Computed values

AlCuTi4 in P4/mmm, #123, neutral copper on the titanium site (next to 4 Al and 8 Ti), 24-atom cell, from the pure elements
functional: DFT-PBEsol
formation energy E_f: 0.59 eV

ZnIrY in P31m, #157, neutral native yttrium interstitial, 27-atom cell
functional: DFT (LDA)
remark: doubtful: a label or description may not fit the structure that was computed
DOS within ~0.4 eV of EF: 0.531 states/eV per atom

Na4LiI5 in Immm, (100) surface, 6.7 Å film
functional: HSE12
electron affinity χ: 2.07 eV

MgLuAlO4 in R3m, neutral O vacancy (next to 1 Al), 28-atom cell
functional: DFT-PBEsol
theoretical HOMO-LUMO gap: 1.667 eV

2H-silicon carbide, sulfur-for-carbon substitution, 1 in 18
functional: optB88-vdW
remark: doubtful
index of refraction at 193 nm: 3.655

Zn2MgSrGe2 in P-3m1, #164, (11-20) slab, 8.6 Å film
functional: DFT-HSE06
theoretical E_gap: 0.28 eV

Sc5PtPd2 in Fmmm, neutral Pd-on-Pt antisite, 32-atom cell, from the pure elements
functional: DFT (LDA)
remark: doubtful: it includes the strain energy of another functional's geometry
formation energy E_f: 0.92 eV

CoPtCu in I4mm, (100) surface, 10.6 Å film
functional: DFT-PBEsol
E_vac − EF: 4.82 eV

ZnHgMg2S4 in I-42m, #121
functional: HSEsol
atomic volume: 22.1 Å³ per atom

Pb3Sn2Se5, (010) film, about 9 Å thick ({100} on the underlying cubic axes), with Mg for the outermost Sn
functional: DFT (LDA)
theoretical E_gap: 0.45 eV

SnCsTe2S in P-1, #2, antimony-for-sulfur substitution, 1 in 6
functional: DFT-HSE06
theoretical maximum bandgap in the neighbourhood of the Fermi energy: 0.729 eV
theoretical HOMO-LUMO gap: 0.000 eV

PdNbTi2 in P4/mmm, #123, neutral niobium monovacancy, 32-atom cell
functional: DFT-r2SCAN
DOS within ~0.4 eV of EF: 1.039 states/eV per atom